Simulation summary

## GaAlO3 (R3c), (11-20) surface, 9.8 Å film
HSE06@PBE results
ionization potential (IP): 8.40 eV